[r2SCAN] InGaZnO₄ quenched into the amorphous state at 270 K ps⁻¹, O atom (bonded to 2 In and 2 Zn; 3.69 Å from the defect) at interstitial H (charge +1; as a hydroxyl; nearest metals Zn at 2.5 Å, Ga at 2.6 Å, In at 2.6 Å, Zn at 2.9 Å and In at 3.1 Å) (remark: not checked against measurements; a learned potential made the glass; without the cell's charged background, about 0.2 eV higher per unit of positive charge; with the core hole its sign may differ): initial-state O 1s core-level shift (CLS) from the mean O binding energy in the defect-free film = 0.28 eV, defect-induced initial-state shift in the O 1s binding energy of the same atom = 0.20 eV